Calculated properties

MgTi2Ag2 (I4/mmm, tetragonal) by r²SCAN => E_form -0.09 eV per atom
Mg2PdF6 (P-31m, trigonal) by r2SCAN+rVV10 => E_form -2.91 eV per atom